crystal  case  functional  remark  ordinary component of the high-frequency dielectric tensor, E ⊥ c  out-of-plane optical dielectric constant (parallel to c)
Cd-substituted wurtzite ZnO (8.33% cation-site substitution)  film orientation (0001), -1% biaxial strain, Zn44Cd4O48 simulation cell, one quasi-random structure  PBEsol  the same calculation in r2SCAN+rVV10 missed its lab check; the gap is narrow, which makes responses unsure  5.69  5.74